Calculated properties

[DFT (r2SCAN)] monoclinic HfO2, Mo_i, spin magnetic moments of 0 and 1 μB in charge states 0 and -1, respectively, metastable in charge state 0 (remark: a lower electronic state was found; from an extrapolated curve; such barriers missed their lab check, and real ones can be far lower): activation barrier for capture of an electron at charge 0, Marcus model = 0.06 eV
[HSE06 on r2SCAN geometries] amorphous In-Ga-O with In:Ga = 1:1, In atom (bonded to 6 O at 2.08 to 2.58 Å), defect-free, melt-quenched sample 2 (remark: such values missed their lab check, which had only other elements; a learned potential made the glass): ¹¹⁵In nuclear quadrupole coupling constant (C_Q) = 327 MHz